SiO2/Si(001) interface (model 3), Si dangling bond (backed by three Si, a centre of the Pb family) with added H near the interface, 0.9 Å from interface 1 on the Si side
functional: HSE06 hybrid DFT
remark: one site in one model; a lower structure may be missing; this method missed its lab check
E_bind (EF at Si VBM, relative to interstitial H at 8.3 Å depth in Si, positive = bound): 2.06 eV
energy released on capture of an interstitial H atom from 8.3 Å inside the Si with the Fermi level midway between the VBM and CBM of Si: 2.62 eV
energy released on capture of an interstitial H atom from 8.3 Å inside the Si (EC − EF = 0 in Si): 2.17 eV